First-principles data

Formula & Space group & Case & Functional & Result \\
\hline
LiMgGe & F-43m & spin-orbit: if heavy & linear response in r²SCAN & total EPC strength 0.49 \\
AgCdInS3 & Cm & - & AMSET without the carriers' screening of phonons (r²SCAN's bands fitted to HSE06's, with spin-orbit coupling) & μh (AMSET, 600 K) 8 cm2/V·s; AMSET-calculated p-type power factor maximized over carrier concentration at 600 K 6.9 μW/(cm K²); AMSET-predicted Seebeck coefficient α at nh = 10¹⁹ cm⁻³ and T = 600 K 441 μV/K; dimensionless figure of merit at 600 K, optimized over hole concentration, for an assumed phonon thermal conductivity 0.35; AMSET-calculated p-type mobility at 600 K along the axis with the second-highest mobility 4 cm2/V·s; intrinsic hole–polar-phonon scattering rate at 600 K 206.9 per ps \\
RbCu5Se3 & Pmma & - & DFT (r2SCAN) & heat of formation -0.4 eV/atom \\
melilite-type Sr2MgSi2O7 & - & - & AMSET without the carriers' screening of phonons (r²SCAN's bands fitted to HSE06's, with spin-orbit coupling) & Fröhlich scattering fraction for holes in the impurity-free crystal at 600 K 94 %; ratio of the maximum p-type power factor along the best axis to the worst-axis power factor at the same carrier concentration (AMSET, 600 K) 12.9; p-type PF_max (AMSET, best axis, 600 K) 3.5 μW/(cm K²); electrical conductivity σ computed with AMSET for 10¹⁹ cm⁻³ hole doping at 600 K 0.00 S/cm; hole mobility at p = 10¹⁹ cm⁻³ and 600 K (AMSET) 0.0 cm2/V·s \\
CuZn2AlSe4 & I-42m & - & DFT (r2SCAN) & aa component of the lattice thermal conductivity tensor at 300 K (BTE with r2SCAN force constants) 8.21 W/(m·K); b-axis κl at T = 300 K obtained by solving the BTE with the r²SCAN functional 8.21 W/(m·K); lattice thermal conductivity along the c axis at 300 K (BTE, r2SCAN) 8.60 W/(m·K); phonon mean-free-path at a normalised accumulated thermal conductivity of 0.5 at 300 K (Peierls–Boltzmann equation, r²SCAN) 155.5 nm; mean κ_lat at 300 K with no phonon–isotope scattering (r2SCAN phonon BTE) 8.49 W/(m·K); four-phonon scattering fraction for heat-carrying modes at 300 K from the Boltzmann transport equation with r2SCAN 14.4 % \\
BaP8 & P-1 & - & AMSET without the carriers' screening of phonons (r²SCAN's bands fitted to HSE06's, with spin-orbit coupling) & Fröhlich scattering fraction for holes in the impurity-free crystal at 900 K 94 %; ratio of the maximum p-type power factor along the best axis to the worst-axis power factor at the same carrier concentration (AMSET, 900 K) 5.1; p-type PF_max (AMSET, best axis, 900 K) 15.5 μW/(cm K²); electrical conductivity σ computed with AMSET for 10¹⁹ cm⁻³ hole doping at 900 K 12 S/cm; hole mobility at p = 10¹⁹ cm⁻³ and 900 K (AMSET) 7 cm2/V·s \\
MgCdSe2 & I-42d & temperature: 300 & r²SCAN+rVV10 & highest principal lattice thermal conductivity (LTC) at 300 K from an r2SCAN phonon BTE calculation 5.22 W/(m·K); mean κ_lat at 300 K with no phonon–isotope scattering (r2SCAN phonon BTE) 5.31 W/(m·K); four-phonon scattering fraction for heat-carrying modes at 300 K from the Boltzmann transport equation with r2SCAN 19.4 %; phonon mean-free-path at a normalised accumulated thermal conductivity of 0.5 at 300 K (Peierls–Boltzmann equation, r²SCAN) 123.6 nm; aa component of the lattice thermal conductivity tensor at 300 K (BTE with r2SCAN force constants) 5.22 W/(m·K); b-axis κl at T = 300 K obtained by solving the BTE with the r²SCAN functional 5.22 W/(m·K) \\
Cu3SiO5 & C2/m & - & r²SCAN+U & cell volume per atom 12 Å³/atom \\